Calculated properties

Crystal	Space group	Method	Remark	Energy of mixing from PdSe2 and PdS2 in the Pa-3 structure [meV/atom]
Pd₄Se₅S₃	R3, no. 146	MACE-MPA-0 (machine-learned potential)	doubtful: the cell and its end members may not have kept one structure	19.75